DFT results

r2SCAN+rVV10 gives the copper(001)/hafnium carbide (001) (rock salt type) interface a work of separation (WoS) of 2.53 J m⁻², a work of adhesion (capped at twice the metal surface energy) of 2.53 J m⁻², a wetting angle of 75 degrees and a separation between the metal and substrate slabs of 2.10 Å. a dielectric-dependent hybrid + spin-orbit coupling predicts that LaSc0.75Y0.25O3/CaZrO3 on SrZr0.25Sn0.75O3(001) has a valence band offset ΔE_v (positive if lower in the second layer) of 0.439 eV, a calculated energy gap of the first layer of 6.306 eV and a calculated energy gap of the second layer of 6.067 eV. r2SCAN+rVV10 gives I4mm Pb2ZrTiO6(110) [perovskite (100)] on Pa-3 PtP2(100) a work of interfacial separation of 1.28 J m⁻², a shortest film–substrate distance of 1.64 Å and a dipole-induced potential shift at the interface of -2.23 eV. r2SCAN+rVV10 with HSE06 band edges predicts that the monoclinic manganese phosphorus trisulfide (001)/hexagonal InGaO3(0001) heterointerface has a valence band offset ΔE_v (positive if lower in the substrate) of 1.38 eV and a conduction band offset ΔE_c (positive if lower in the substrate) of 1.07 eV. r2SCAN+rVV10 gives orthorhombic zirconium monosilicide (111) on cubic zirconia(111) a shortest film–substrate distance of 1.80 Å and a dipole-induced potential shift at the interface of 0.48 eV. r2SCAN+rVV10 gives cubic PrMg(100) on cubic titanium nickel tin (100) a shortest film–substrate distance of 2.63 Å and a dipole-induced potential shift at the interface of -1.27 eV. r²SCAN gives the largely disordered BaZr/a-ZrO2 interface (remark: a learned potential made the glass; this method failed its lab check) a metal gate effective work function of 3.585 eV. r²SCAN gives the Ti2Pd–germanium(111) interface a specific interface energy γ_i of 0.26 J m⁻². r2SCAN+rVV10 with HSE06 band edges predicts that a cubic HfMo2(110)/rhombohedral BiAlO3(11-20) Schottky contact (remark: this method failed a lab check: a barrier's change between two metals on one substrate) has a φ_Bp of 3.05 eV. r2SCAN+rVV10 predicts that P6/mmm TiB2(0001) on Cmcm Ta3N5(001) (remark: this method failed a lab check: work of separation) has a work of interfacial separation of 4.64 J m⁻². r2SCAN+rVV10 with HSE06 band edges predicts that P-3m1 AgScSe2(10-10) on Fm-3m Li2O(111) has a valence band offset ΔE_v (positive if lower in the substrate) of -0.20 eV and a conduction band offset ΔE_c (positive if lower in the substrate) of -5.51 eV. r²SCAN gives an a-SiO2/germanium stack (remark: a learned potential made the glass; this method failed its lab check) a mass density of the insulator of 2.308 g/cm3 and an ε_∞ of the gate dielectric of 2.179. r2SCAN+rVV10 gives the lithium(110)/yttrium oxyfluoride (0001) (rhombohedral oxyfluoride type) interface (remark: this method failed its lab check) a work of separation (WoS) of 0.38 J m⁻², a work of adhesion (capped at twice the metal surface energy) of 0.38 J m⁻² and a wetting angle of 108 degrees. r2SCAN+rVV10 predicts that Al(001) on MoO2(010) (tugarinovite structure) (remark: this method failed its lab check) has a work of separation (WoS) of 2.39 J m⁻², a work of adhesion (capped at twice the metal surface energy) of 2.39 J m⁻² and a wetting angle of 7 degrees. r2SCAN with HSE06 band edges predicts that the lead–N-terminated diamond(110) interface (remark: this method failed its lab check) has a φ_Bn of 2.07 eV and a φ_Bp of 3.22 eV. r2SCAN+rVV10 with HSE06 band edges predicts that the orthorhombic La3TaO7(001)/cubic aluminum antimonide (110) heterointerface has a valence band offset ΔE_v (positive if lower in the substrate) of -3.59 eV and a conduction band offset ΔE_c (positive if lower in the substrate) of -0.22 eV. r2SCAN with HSE06 band edges gives the YGa2–cadmium telluride (110) interface (remark: this method failed its lab check) a φ_Bn of 0.12 eV and a φ_Bp of 1.12 eV. r2SCAN+rVV10 gives the gold(001)/O-terminated PtCoO2(0001) (delafossite type) interface a work of separation (WoS) of 1.94 J m⁻², a work of adhesion (capped at twice the metal surface energy) of 1.94 J m⁻², a wetting angle of 67 degrees and a separation between the metal and substrate slabs of 2.16 Å. HSE06 + spin-orbit coupling gives AlAs0.0625Sb0.9375/In0.875Al0.125As on GaSb(001) a conduction band offset ΔE_c (positive if lower in the first layer) of -1.242 eV, a valence band offset ΔE_v (positive if lower in the second layer) of 0.189 eV, a calculated energy gap of the first layer of 1.502 eV and a calculated energy gap of the second layer of 0.448 eV. r2SCAN+rVV10 gives cubic tantalum nitride (100) on cubic molybdenum(100) a work of interfacial separation of 6.01 J m⁻², a shortest film–substrate distance of 2.12 Å and a ΔΦ (film relative to the substrate) of -0.75 eV. r²SCAN predicts that the vanadium aluminum carbide–β-Ga2O3(100) interface has a specific interface energy γ_i of -0.62 J m⁻². r2SCAN with hybrid band edges predicts that amorphous Al0.6Zr0.4O1.7 on 4H-SiC (remark: a learned potential made the glass) has a hole barrier height of 2.34 eV. r2SCAN+rVV10 gives Fd-3m Bi2Ru2O7(111) on P4/nmm LaOF(101) (remark: this method failed a lab check: work of separation) a work of interfacial separation of 0.88 J m⁻². r2SCAN+rVV10 gives cubic MgCu2(100) on tetragonal zinc silicon arsenide (100) (remark: this method failed a lab check: work of separation) a work of interfacial separation of 1.71 J m⁻². r²SCAN predicts that the zirconium digermanide–β-Ga2O3(-201) interface has a specific interface energy γ_i of -2.07 J m⁻². r2SCAN+rVV10 predicts that cubic lanthanum aluminate (110) on cubic niobium nitride (100) (remark: this method missed its lab check) has a film-normal component of the film material's bulk static dielectric tensor of 29.5 and a bulk high-frequency dielectric constant of the film material along the film normal of 4.48. r2SCAN+rVV10 with HSE06 band edges gives an orthorhombic YGe(001)/tetragonal magnesium germanium phosphide (110) Schottky contact (remark: this method failed a lab check: a barrier's change between two metals on one substrate) a φ_Bn of 0.83 eV and a φ_Bp of 1.25 eV. dielectric-dependent PBE0 gives amorphous Ga0.7Ba0.3O1.35 on Si (remark: a learned potential made the glass; this method failed its lab check) a calculated band gap of the dielectric of 5.065 eV. r²SCAN predicts that the crystalline silver/a-Al2O3 interface (remark: a learned potential made the glass) has a Φ_m of the separated electrode of 4.498 eV and an unrelaxed work of separation of 0.494 J m⁻². r²SCAN gives the crystalline W3Pt/a-ZrO2 interface, with 7 O/nm² at the interface (remark: a learned potential made the glass) a Φ_m of the separated electrode of 5.609 eV and an unrelaxed work of separation of 2.172 J m⁻². r2SCAN+rVV10 gives 1L-WSi2N4 in contact with platinum(100) an unrelaxed work of separation W_sep of 0.576 J m⁻², a sheet-to-surface distance of 2.981 Å, a work function Φ of the contact of 5.793 eV and a VL shift on addition of the two-dimensional layer of -1.056 eV. r2SCAN+rVV10 gives Sb(0001) on Nb2O5(111) (B-type pentoxide structure) a separation between the metal and substrate slabs of 2.46 Å.